Simulation summary

With r2SCAN, we obtain for YSiO2N (Cmcm) a mean Bader basin volume (Y) of 12.8 Å³, a mean Bader basin volume (Si) of 2.9 Å³, a mean Bader basin volume (O) of 16.1 Å³ and a mean Bader basin volume (N) of 16.6 Å³.
With r2SCAN, we obtain for CsHgCdF6 (C2/m) a mean Bader basin volume (Cs) of 38.1 Å³, a mean Bader basin volume (Hg) of 16.6 Å³, a mean Bader basin volume (Cd) of 14.7 Å³ and a mean Bader basin volume (F) of 15.8 Å³.
With r2SCAN, we obtain for BaRhIn (C2/m) a mean Bader basin volume (Ba) of 28.9 Å³, a mean Bader basin volume (Rh) of 25.6 Å³ and a mean Bader basin volume (In) of 30.9 Å³.
With r2SCAN, we obtain for BaPt3Al5 (Cmcm) a mean Bader basin volume (Ba) of 25.9 Å³, a mean Bader basin volume (Pt) of 36.0 Å³ and a mean Bader basin volume (Al) of 7.9 Å³.
With r2SCAN, we obtain for LaPt4In6 (I-42m) a mean Bader basin volume (La) of 23.0 Å³, a mean Bader basin volume (Pt) of 24.3 Å³ and a mean Bader basin volume (In) of 21.1 Å³.
With r2SCAN, we obtain for Sc4AlN2S (P-6m2) a mean Bader basin volume (Sc) of 10.3 Å³, a mean Bader basin volume (Al) of 29.6 Å³, a mean Bader basin volume (N) of 15.0 Å³ and a mean Bader basin volume (S) of 21.7 Å³.
With r2SCAN, we obtain for Sc12C5N (C2/m) a mean Bader basin volume (Sc) of 16.3 Å³, a mean Bader basin volume (C) of 19.1 Å³ and a mean Bader basin volume (N) of 15.6 Å³.
With r²SCAN+rVV10, we obtain for C12H8Cl2FeO4S8 (P-1) a mean Bader basin volume (Fe) of 8.5 Å³, a mean Bader basin volume (H) of 5.9 Å³, a mean Bader basin volume (C) of 8.7 Å³, a mean Bader basin volume (O) of 16.4 Å³, a mean Bader basin volume (S) of 24.0 Å³ and a mean Bader basin volume (Cl) of 32.0 Å³.
Calculations on Ba2Ni2Sn2N (C2/m) with r2SCAN yield a mean Bader basin volume (Ba) of 28.4 Å³, a mean Bader basin volume (Ni) of 17.9 Å³, a mean Bader basin volume (Sn) of 32.2 Å³ and a mean Bader basin volume (N) of 14.2 Å³.
Calculations on Ba4LuPt3O12 (C2/m) with r2SCAN yield a mean Bader basin volume (Ba) of 23.2 Å³, a mean Bader basin volume (Lu) of 11.2 Å³, a mean Bader basin volume (Pt) of 12.2 Å³ and a mean Bader basin volume (O) of 13.1 Å³.
With r²SCAN+rVV10, we obtain for ScH2Br (R-3m) a mean Bader basin volume (Sc) of 9.7 Å³, a mean Bader basin volume (H) of 6.8 Å³ and a mean Bader basin volume (Br) of 29.2 Å³.
With r²SCAN+rVV10, we obtain for Tl6At5Br (C2/m) a mean Bader basin volume (Tl) of 34.0 Å³, a mean Bader basin volume (At) of 53.1 Å³ and a mean Bader basin volume (Br) of 39.7 Å³.
Calculations on Yb3Rh2H12 (P-3m1) with r2SCAN yield a mean Bader basin volume (Yb) of 15.7 Å³, a mean Bader basin volume (Rh) of 16.6 Å³ and a mean Bader basin volume (H) of 7.0 Å³.
Calculations on Fr2AmO4 (I4/mmm) with r2SCAN yield a mean Bader basin volume (Fr) of 38.3 Å³, a mean Bader basin volume (Am) of 13.8 Å³ and a mean Bader basin volume (O) of 15.0 Å³.
Calculations on SrZn2F7 (Cmmm) with r2SCAN yield a mean Bader basin volume (Sr) of 17.5 Å³, a mean Bader basin volume (Zn) of 7.7 Å³ and a mean Bader basin volume (F) of 12.9 Å³.
Calculations on SrRh3Si2 (P6/mmm) with r2SCAN yield a mean Bader basin volume (Sr) of 17.2 Å³, a mean Bader basin volume (Rh) of 19.5 Å³ and a mean Bader basin volume (Si) of 12.1 Å³.
Calculations on C4H17N2O12P3Zn2 (Pc) with r²SCAN+rVV10 yield a mean Bader basin volume (N) of 11.5 Å³, a mean Bader basin volume (H) of 4.2 Å³, a mean Bader basin volume (Zn) of 10.8 Å³, a mean Bader basin volume (C) of 8.5 Å³, a mean Bader basin volume (P) of 2.8 Å³ and a mean Bader basin volume (O) of 16.6 Å³.
Calculations on SrHf(PO4)2 (C2/c) with r2SCAN yield a mean Bader basin volume (Sr) of 18.0 Å³, a mean Bader basin volume (Hf) of 9.9 Å³, a mean Bader basin volume (P) of 2.8 Å³ and a mean Bader basin volume (O) of 16.4 Å³.
With r2SCAN, we obtain for Ba3In2Ga2 (C2/m) a mean Bader basin volume (Ba) of 32.4 Å³, a mean Bader basin volume (In) of 44.9 Å³ and a mean Bader basin volume (Ga) of 30.0 Å³.
With r²SCAN+rVV10, we obtain for Ba6SbI3Br2 (C2/m) a mean Bader basin volume (Ba) of 31.6 Å³, a mean Bader basin volume (Sb) of 57.3 Å³, a mean Bader basin volume (I) of 51.3 Å³ and a mean Bader basin volume (Br) of 39.7 Å³.
With r2SCAN, we obtain for Zr2CuAl3 (R-3m) a mean Bader basin volume (Zr) of 16.9 Å³, a mean Bader basin volume (Cu) of 20.0 Å³ and a mean Bader basin volume (Al) of 15.9 Å³.
With r2SCAN, we obtain for Ba3Pt2Au4 (C2/m) a mean Bader basin volume (Ba) of 25.8 Å³, a mean Bader basin volume (Pt) of 28.9 Å³ and a mean Bader basin volume (Au) of 28.1 Å³.
With r2SCAN, we obtain for La2YCu9 (R-3m) a mean Bader basin volume (La) of 21.1 Å³, a mean Bader basin volume (Y) of 15.7 Å³ and a mean Bader basin volume (Cu) of 15.3 Å³.
Calculations on ScGe3 (Cmcm) with r2SCAN yield a mean Bader basin volume (Sc) of 11.3 Å³ and a mean Bader basin volume (Ge) of 20.8 Å³.
With r2SCAN, we obtain for SmN (Fm-3m) a mean Bader basin volume (Sm) of 16.2 Å³ and a mean Bader basin volume (N) of 16.0 Å³.
Calculations on Ti2Ta3B6 (Cmmm) with r2SCAN yield a mean Bader basin volume (Ti) of 9.0 Å³, a mean Bader basin volume (Ta) of 13.0 Å³ and a mean Bader basin volume (B) of 9.4 Å³.
Calculations on Y3BiS6 (P21/m) with r2SCAN yield a mean Bader basin volume (Y) of 14.6 Å³, a mean Bader basin volume (Bi) of 21.7 Å³ and a mean Bader basin volume (S) of 29.1 Å³.
Calculations on Gd3In (Pm-3m) with r2SCAN yield a mean Bader basin volume (Gd) of 25.3 Å³ and a mean Bader basin volume (In) of 40.7 Å³.
Calculations on MgSe (P4_2/mnm) with r²SCAN+rVV10 yield a mean Bader basin volume (Mg) of 6.8 Å³ and a mean Bader basin volume (Se) of 47.4 Å³.
Calculations on Sc2Nb3Ge4 (P2_1/c) with r2SCAN yield a mean Bader basin volume (Sc) of 11.6 Å³, a mean Bader basin volume (Nb) of 16.3 Å³ and a mean Bader basin volume (Ge) of 21.7 Å³.
Calculations on Cs3Tl2NpSe6 (C2/m) with r²SCAN+rVV10 yield a mean Bader basin volume (Cs) of 37.5 Å³, a mean Bader basin volume (Tl) of 24.3 Å³, a mean Bader basin volume (Np) of 20.6 Å³ and a mean Bader basin volume (Se) of 35.5 Å³.
Calculations on K2MgSnBr6 (P2_1/c) with r²SCAN+rVV10 yield a mean Bader basin volume (K) of 21.6 Å³, a mean Bader basin volume (Mg) of 6.0 Å³, a mean Bader basin volume (Sn) of 23.1 Å³ and a mean Bader basin volume (Br) of 39.7 Å³.